Simulation summary

Calculations on aqueous [WO2(H3SiO4)2(OH)]⁻ (distorted trigonal bipyramidal, singlet, ligand bound by 2 O, protonated at O ×6; ligand, in any protonation state: silicate) with ωB97M-V/SMD//B3LYP-D4 with no outer waters yield a highest occupied molecular orbital (HOMO) energy of -10.717 eV, a LUMO energy (may be a diffuse state) of 0.532 eV, a continuum solvation free energy ΔG_solv of -317.5 kJ/mol and a μ (center-of-mass origin) of 10.63 D.